First-principles data

Rb2GeS3 (#12) by r²SCAN+rVV10 -> volumetric mass density 3.14 g/cm3, energy relative to competing phases -28 meV/atom, cohesive energy 3.62 eV per atom